| Formula | Case | Functional | Remark | Energy change on desorption of both gaseous product molecules [eV] |
|---|---|---|---|---|
| α-quartz SiO2(10-10) with 7.6 × 10¹⁴ vicinal silanols cm⁻² | etch step (*O)SiF3 + HF(g) + NH3(g) → *OH + NH3(g) + SiF4(g) (HF breaking the last Si-O back bond, with NH3 as the proton's relay; once the site has reacted with 2 HF), 1.31 nm² cell | rev-vdW-DF2//r²SCAN+rVV10 | not checked against measurements; a better way to the gas may need less | 1.02 |
| hydroxyl-covered monoclinic ZrO2(001) bearing 7.5 μ-OH per nm² | etch step *Zr + *OH + HF(g) + HF(g) → *Zr-F + HF(g) + H2O(g) (HF turning OH into H2O, with a second HF as the proton's relay), 1.07 nm² cell | rev-vdW-DF2//r²SCAN+rVV10 | not checked against measurements; a better way to the gas may need less | 1.77 |